compound, symmetry, theory, Ag6TaNbS8–Au6TaNbS8 mixing energy (P-4m2 endmembers as reference) [meV per atom]
AgAu5TaNbS8, P-4m2, AM05, 1.204
Ag3Au3TaNbS8, C222, AM05, 1.19